First-principles data

crystal	symmetry	system	observed	functional	remark	electrical resistivity at 300 K [micro-ohm cm]
MoTiC2	P-3m1	-	-	DFT (r2SCAN)	-	69.6
hcp Li	P6_3/mmc, hexagonal	-	Li (bcc, Im-3m): resistivity = 8.5 μΩ cm	DFT (r2SCAN)	-	9.1
body-centered cubic V	-	uniaxial [001] strain of +0.5%	unstrained V (Im-3m): resistivity = 19.9 μΩ cm (295 K, ideal, residual resistivity subtracted)	DFT (r2SCAN)	doubtful	30.0
tetragonal MoWGe2Si2	P4mm, tetragonal	-	-	DFT-PBEsol	-	18.4